DFT results

Task: estimate the transition-state theory on HSE06-D3(BJ)//r²SCAN+rVV10 result for the reaction [C4H10N]H* + RuO4 → [C4H10N]ORuO2(OH)* at a full inhibitor layer of butylamine (bound by BuNH2 → C4H11N*; 1.7 per nm²) on a-Si<sub>3</sub>N<sub>4</sub> surface bearing 4.3 NH<sub>2</sub> groups and 4.3 NH groups per nm² (surface cell area 1.16 nm², p = 10 Pa) (remark: not checked against measurements; its edge-sharing tetrahedra may be unusually reactive; its electronic state is in doubt; one patch of a glass that a learned potential made; the adsorbed precursor is ionized, so this holds only at about one per cell; the slab has a lower form; with estimated vibrations).
Answer: log₁₀ of the net reaction rate per surface site (s⁻¹) at 150 °C, side reactions ignored 0.7, log₁₀ of the net reaction rate per surface site (s⁻¹) at 250 °C, side reactions ignored 1.0 and log₁₀ of the net reaction rate per surface site (s⁻¹) at 350 °C, side reactions ignored 0.9

Q: What does transition-state theory on rev-vdW-DF2//r²SCAN+rVV10 give for the reaction O-H* + MoO2Cl2 → O-MoO2Cl* + HCl on Si(100)-2×1 fully covered by H–Si–Si–OH dimers with the same orientation along the row (surface cell area 1.18 nm², p = 10 Pa) (remark: this method missed its lab check on sticking probabilities)?
A: The log₁₀ of the net reaction rate per surface site (s⁻¹) at 150 °C, side reactions ignored is 0.9, the log₁₀ of the net reaction rate per surface site (s⁻¹) at 250 °C, side reactions ignored is 0.5, the log₁₀ of the net reaction rate per surface site (s⁻¹) at 350 °C, side reactions ignored is 0.3 and the log₁₀ of the net reaction rate per surface site (s⁻¹) at 450 °C, side reactions ignored is 0.1.

Q: What does transition-state theory on rev-vdW-DF2//r²SCAN+rVV10 give for the reaction Hf(OtBu)4 → Hf(OtBu)3* + OtBu* (Hf(OtBu)4 = tetrakis(tert-butoxo)hafnium) on Ru(0001) (clean surface) (surface cell area 1.57 nm², p = 10 Pa) (remark: this method missed its lab check on sticking probabilities; a lower path may exist; crowded by its periodic images; the saddle may be that of another motion)?
A: The log₁₀ of the net reaction rate per surface site (s⁻¹) at 150 °C, side reactions ignored is 4.1, the log₁₀ of the net reaction rate per surface site (s⁻¹) at 250 °C, side reactions ignored is 3.9, the log₁₀ of the net reaction rate per surface site (s⁻¹) at 350 °C, side reactions ignored is 2.8 and the log₁₀ of the net reaction rate per surface site (s⁻¹) at 450 °C, side reactions ignored is 0.1.

Q: What does transition-state theory on optB88-vdW//r²SCAN+rVV10 give for the reaction HfCl4 → HfCl3* + Cl* at a full inhibitor layer of (dimethylamino)trimethylsilane (bound by SiMe3(NMe2) + H* → SiC3H9* + C2H7N; 2.5 per nm²), less one molecule per cell, on amorphous HfO<sub>2</sub> with 6.7 OH per 100 Å² of surface (surface cell area 1.19 nm², p = 10 Pa) (remark: not checked against measurements; an unconfirmed saddle; in the adsorbed product the ligand only bridges to the surface; one patch of a glass that a learned potential made; the product can fall back, so it assumes a further step that takes 1 s; with estimated vibrations)?
A: The log₁₀ of the net reaction rate per surface site (s⁻¹) at 150 °C, side reactions ignored is -4.3, the log₁₀ of the net reaction rate per surface site (s⁻¹) at 250 °C, side reactions ignored is -3.3 and the log₁₀ of the net reaction rate per surface site (s⁻¹) at 350 °C, side reactions ignored is -2.7.

Q: What does transition-state theory on r²SCAN+rVV10 give for the reaction [C2F3O2]* + Ru(tmm)(CO)3 → [C2F3O2]Ru(tmm)(CO)2* + CO (Ru(tmm)(CO)3 = tricarbonyl(trimethylenemethane)ruthenium) at a full inhibitor layer of CF3COOH (bound by CF3COOH + OH* → C2O2F3* + H2O; 3.4 per nm²) on amorphous SiO<sub>2</sub> with 4.1 OH per 100 Å² of surface (surface cell area 1.45 nm², p = 10 Pa) (remark: not checked against measurements; an unconfirmed saddle; one patch of a glass that a learned potential made; the slab has a lower form; with estimated vibrations)?
A: The log₁₀ of the net reaction rate per surface site (s⁻¹) at 150 °C, side reactions ignored is -18.3, the log₁₀ of the net reaction rate per surface site (s⁻¹) at 250 °C, side reactions ignored is -15.1 and the log₁₀ of the net reaction rate per surface site (s⁻¹) at 350 °C, side reactions ignored is -12.9.

Task: estimate the transition-state theory on ωB97M-V//r²SCAN+rVV10 result for the reaction O-H* + AlMe2(OiPr) → O-AlMe(OiPr)* + CH4 (AlMe2(OiPr) = isopropoxodimethylaluminium) at a full inhibitor layer of bis(dimethylamino)dimethylsilane (bound by SiMe2(NMe2)2 + H* → SiC4H12N* + C2H7N; 1.8 per nm²), less one molecule per cell, on amorphous Al2O3 with 7.2 OH per nm² (1.11 nm² cell, gas at 10 Pa) (remark: not checked against measurements; one patch of a glass that a learned potential made; the slab has a lower form; with estimated vibrations).
Answer: log₁₀ of the net reaction rate per surface site (s⁻¹) at 150 °C, side reactions ignored 4.4, log₁₀ of the net reaction rate per surface site (s⁻¹) at 250 °C, side reactions ignored 4.3 and log₁₀ of the net reaction rate per surface site (s⁻¹) at 350 °C, side reactions ignored 4.3

Q: What does transition-state theory on rev-vdW-DF2//r²SCAN+rVV10 give for the reaction [C6H6N]* + MoCl5 → Cl* + [C6H6N]MoCl4 at a full inhibitor layer of aniline (bound by aniline + OH* → C6H6N* + H2O; 3.6 per nm²), less one molecule per cell, on wurtzite-type CoO(0001) surface with a bridging OH coverage of 5.7 nm⁻² (model of the native oxide of Co) (surface cell area 1.40 nm², p = 10 Pa) (remark: not checked against measurements; from a constrained structure, not a true saddle; its electronic state is in doubt; other bonds change too; the reference layer relaxed to a lower form; this method nearly closes the oxide's gap; with estimated vibrations)?
A: The log₁₀ of the net reaction rate per surface site (s⁻¹) at 250 °C, side reactions ignored is 4.1.

Q: What does transition-state theory on optB88-vdW//r²SCAN+rVV10 give for the reaction HfCl4 → HfCl3* + Cl* on amorphous MoO3 with 4.1 OH per nm² (a model of molybdenum's native oxide) (1.46 nm² cell, gas at 10 Pa) (remark: r2SCAN+rVV10 missed its lab check on sticking probabilities; an upper limit; from a constrained structure, not a true saddle; one patch of a glass that a learned potential made; other bonds change too; the product can fall back, so it assumes a further step that takes 1 s; with estimated vibrations)?
A: The log₁₀ of the net reaction rate per surface site (s⁻¹) at 150 °C, side reactions ignored is -0.8, the log₁₀ of the net reaction rate per surface site (s⁻¹) at 250 °C, side reactions ignored is -3.3, the log₁₀ of the net reaction rate per surface site (s⁻¹) at 350 °C, side reactions ignored is -5.0 and the log₁₀ of the net reaction rate per surface site (s⁻¹) at 450 °C, side reactions ignored is -6.2.